[GGA-PBEsol] Ti₃Rh (No. 63): DOS near E_F (about ±0.2 eV) = 1.010 states/eV per atom, Voigt–Reuss–Hill shear modulus = 63.21 GPa, VRH Young's modulus = 167.2 GPa, Poisson's ratio ν_H in the Hill approximation = 0.323, speed of sound (longitudinal, polycrystalline) = 5.987 km/s, polycrystalline transverse sound velocity = 3.062 km/s
[r²SCAN] CaNi₄Si₂ (No. 136), (001) slab, d_slab = 7.2 Å: DOS near E_F (about ±0.2 eV) = 0.582 states/eV per atom